| compound | system | functional | remark | interatomic distance from Hg averaged over its first nearest neighbors (1NN) [angstrom] | Hg displacement from the substitutional site [angstrom] | ⟨dNN⟩ of the replaced atom in the pure host [angstrom] |
|---|---|---|---|---|---|---|
| GaAs:Hg (F-43m, [Hg] = 1.4×10²¹ cm⁻³, 6.25% of the Ga sublattice) | periodic array of neutral dopants, at the undoped r2SCAN lattice, site symmetry -43m | r2SCAN meta-GGA | not checked against measurements | 2.580 | 0.00 | 2.454 |